Computed values

crystal; space group; theory; result
tetragonal TlCs2SbO4; I-4, No. 82; HSE; "calculated smallest valence-to-conduction band separation at the same k-point 3.78 eV; calculated electronic band gap Eg with SOC included 3.51 eV; calculated smallest direct gap including spin–orbit coupling (SOC) 3.69 eV"
monoclinic CoTl2F4; C2/m, No. 12; HSE; "calculated smallest valence-to-conduction band separation at the same k-point 3.95 eV; calculated electronic band gap Eg with SOC included 3.73 eV"